According to HSE06, a missing sulfur atom in Ta2PdS6 (C2/m) (site 4i at 0.34 0 0.46) (remark: further charges may be stable) has a transition level above valence band (+2/+1) of 0.23 eV, a transition level below conduction band (+2/+1) of 0.07 eV, a transition level above valence band (+1/0) of 0.29 eV and a transition level below conduction band (+1/0) of 0.02 eV.
At the r2SCAN level, β-NH4LiSO4 (010) (Pna21) (outermost layer H, subsurface H, NO and 2 H) shows a surface energy of 0.29 J/m2.
At the HSE06 level, a cesium self-interstitial in CsAgO (I4/mmm) shows a transition level above valence band (+1/0) of 2.62 eV and a transition level below conduction band (+1/0) of 0.12 eV.
At the r2SCAN+rVV10 level, ordered ZnTe0.5Se0.5 (11-20) (P3m1) (outermost layer Zn2TeSe, subsurface Zn2TeSe, from the bulk band edges) shows an electron affinity of 4.25 eV.
At the r2SCAN+rVV10 level, YTe5 (Cmcm) shows an exfoliation energy of 16.9 meV/Å², an exfoliation energy of 77 meV/atom, a layer states at Fermi level of 0.26 per eV per atom, a layer work function of 5.40 eV and a layer thickness between outermost nuclei of 6.40 Å.
At the DD-RSH-CAM level, F on I's site in Nb3TeI7 (P3m1) (site 3d at 0.83 0.17 0.74) shows a transition level above valence band (+1/0) of 0.35 eV and a transition level below conduction band (+1/0) of 0.99 eV.
At the r2SCAN+U level, rhombohedral FeF3 (01-12) (R-3c) (outermost layer half a layer of F, subsurface F and Fe) shows a filled surface states above valence top of 1.12 eV, an empty surface states below conduction bottom of 0.12 eV and a tensile surface stress averaged over directions of 0.2 N/m.
According to HSE06, ZrCuSiAs-type LaMnAsO (100) (P4/nmm) (outermost layer LaMnAsO, subsurface LaMnAsO, from the bulk band edges) has an ionization potential of 4.03 eV.
According to r2SCAN+rVV10, the (10-11) surface of Ba3OS2 (P-3m1) (ending in half a plane of Ba over S, Ba and O) has an outer atoms move out from slab middle (Ba) of 0.27 Å.
According to r2SCAN, cubic Sr2MgWO6 (111) (outermost layer half a layer of Mg, subsurface SrO3, from the bulk band edges) has an electron affinity of 1.00 eV.
According to r2SCAN+rVV10, PdRhSe4 (P2/m) has an exfoliation energy of 45.9 meV/Å², an exfoliation energy of 182 meV/atom, a layer states at Fermi level of 0.79 per eV per atom, a layer work function of 5.76 eV and a layer thickness between outermost nuclei of 2.80 Å.
At the HSE06 level, the (110) surface of Ge2ON2 (Cmc21) (ending in GeN over O, from the bulk band edges) shows an ionization potential of 7.91 eV.
At the r2SCAN level, a random alloy of Zr0.5Ta0.5C (Fm-3m) shows a volume of 12.0 Å³/atom.
At the HSE06 level, ordered Sr0.5Ca0.5O2 (20-1) (C2/m) (outermost layer O, subsurface Ca, from the bulk band edges) shows an electron affinity of 1.06 eV.
At the r2SCAN level, ordered ZnTe0.2Se0.8 (11-20) (R3m) (outermost layer Zn5TeSe4, subsurface Zn5TeSe4, from the bulk band edges) shows an electron affinity of 4.13 eV.
At the r2SCAN level, GaRuF6 (10-14) (R-3) (outermost layer F, subsurface F and GaRuF2) shows a surface energy of 0.77 J/m2.